Calculated properties

compound, space group, method, result, experiment
TiTaC2, R-3m, DFT-PBEsol, theoretical density 10.02 g/cm^3; average nearest-neighbor distance 2.181 Å; a-axis length 3.099 Å; lattice parameter c 30.22 Å; average of the 6 shortest interatomic distances from the Ti site 2.173 Å, -
zinc-blende GaP, F-43m, DFT-PBE, theoretical density 4.012 g/cm^3; average nearest-neighbor distance 2.383 Å; a-axis length 5.504 Å; average of the 4 shortest interatomic distances from the P site 2.383 Å, "density 4.13 g/cm³ (zincblende, 300 K), a = 5.45 Å (zincblende, 300 K)"